Calculated properties

Crystal	Symmetry	System	Functional	Result
Co4Ti3Al	Im-3m	-	DFT (PBEsol)	magnetic moment per atom 0.26 Bohr magnetons per atom
La2ScGaO6	Fm-3m	-	SevenNet-l3i5 (machine-learned potential)	bulk modulus B_0 164 GPa
TiSi6C7	R3m	-0.75% uniaxial strain along [0001]	PET-OMat-S (machine-learned potential)	V/N 10.8 Å^3/atom
beta-Nb2N	-	-2.4% isotropic strain within the (0001) plane	DFT-LDA	perpendicular strain ε_⊥ along the (0001) normal 2.186 %
trigonal Cd5MgSe3Te3	P3m1, No. 156	uniaxially strained by -0.5% along [0001]	HSE06@PBE	computed energy gap 1.07 eV
tetragonal GeSb2S4	I-4m2, No. 119	P = 2 GPa	DFT (PBE)	volume change -3.181 %
cubic PtFeV6	Pm-3, No. 200	-	SevenNet-l3i5 (machine-learned potential)	longitudinal wave velocity of the polycrystalline aggregate 5.738 km s⁻¹; S-wave velocity of the polycrystalline material 2.502 km s⁻¹; Debye characteristic temperature from elastic data 356.6 K
trigonal Li2MgSiO4	P-3m1, No. 164	-	SevenNet-0 (machine-learned potential)	enthalpy of formation -1.81 eV/atom